Simulation summary

Sn3BiLa2O6Br3 in Cm, #8; DFT-HSE06; energy of mixing from LaSnO2Br and BiSnO2Br in the Fmm2 structure -6.352 meV/atom